LuCuO₂ (No. 166), Hf at the Lu position, 1/7 substitution | DFT-r2SCAN (remark: doubtful) | ΔE_sub: 2.03 eV
ordered BaGa₀.₅Al₀.₅ (No. 160), Cu at the Ga position, 1/7 substitution | r²SCAN+SOC (remark: doubtful: it includes the strain energy of another functional's geometry) | ΔE_sub: 1.26 eV
Ti₆Co₇Al₁₆ (No. 225), W at the Ti position, 1/6 substitution | DFT-PBEsol | ΔE_sub: 0.67 eV
MgZn3O4 (Cmmm), Sn substituting for Zn (site 2 of 2), 1 in 12 | DFT-r2SCAN | ΔE_sub: 3.25 eV
4H-tin disulfide, Te at the S position (site 2 of 2), 1/16 substitution | r²SCAN+D3(BJ) | ΔE_sub: 1.02 eV
Hf₃Te₂ (No. 139), Na at the Hf position (13-fold site), 1/15 substitution | PET-MAD-S 1.6 (machine-learned potential) (remark: doubtful: it includes the strain energy of another functional's geometry) | ΔE_sub: 1.26 eV
β-tungsten monoboride, Ag at the W position, 1/14 substitution | DFT-PBEsol | ΔE_sub: 3.02 eV
HgTeSe₂, Sb at the Se position in a sheet, 1/24 substitution | DFT-PBEsol | ΔE_sub: 1.05 eV
laitakarite (Bi₄Se₃) (No. 166), Ag at the Bi position (3-fold site), 1/16 substitution | HSE06+D3(BJ) (remark: doubtful: it includes the strain energy of another functional's geometry) | ΔE_sub: 1.29 eV
Co₃Si (No. 140), Ge at the Si position, 1/8 substitution | DFT-HSE06 (remark: doubtful: it includes the strain energy of another functional's geometry) | ΔE_sub: 0.37 eV
chromium (No. 223), Be on a lattice site (12-fold site), 1/32 substitution | DFT-PBEsol | ΔE_sub: -0.02 eV
Sr2AgSn5 (I4mm), Ge substituting for Sn (8-fold site), 1 in 20 | r²SCAN+SOC (remark: doubtful: it includes the strain energy of another functional's geometry) | ΔE_sub: 0.07 eV
K₂CaHfSe₄ (No. 10), Sr at the K position (site 2 of 2), 1/8 substitution | DFT-PBEsol | ΔE_sub: -1.31 eV
Pt₄S₄Se₃Te (No. 6), Bi at the S position (site 3 of 4), 1/8 substitution | r²SCAN+D3(BJ) | ΔE_sub: 0.62 eV
ScAl5N6 (P3m1), In substituting for Al (site 1 of 5), 1 in 20 | r²SCAN+D3(BJ) (remark: doubtful: it includes the strain energy of another functional's geometry) | ΔE_sub: 3.44 eV
CaSb2 (Fddd), Bi substituting for Sb (next to 4 Ca and 8 Sb), 1 in 16 | DFT-PBEsol | ΔE_sub: 0.09 eV